DFT results

compound & space group & method & remark & result \\
\hline
PdH & Fm-3m & RPBE//rev-vdW-DF2 & not checked against measurements; counts from a falsely ferromagnetic state of an element; has imaginary modes & heat of formation at 298 K from solid palladium and H2 gas at 1 bar, with harmonic phonons -0.033 eV/atom \\
Ta3B4 (tantalum boride) & Immm & r2SCAN+rVV10//rev-vdW-DF2 & not checked against measurements & enthalpy of formation at 298 K (harmonic approximation) -0.851 eV/atom \\
Sc7Cl12 (scandium chloride) & R-3 & rev-vdW-DF2 & not checked against measurements; has imaginary modes; its phonons are doubtful; open d shells are described poorly without a U & heat of formation at 298 K from solid scandium and Cl2 gas at 1 bar, with harmonic phonons -1.958 eV/atom \\
gamma-brass Co2Zn11 & - & rev-vdW-DF2 & not checked against measurements & enthalpy of formation at 298 K (harmonic approximation) -0.085 eV/atom \\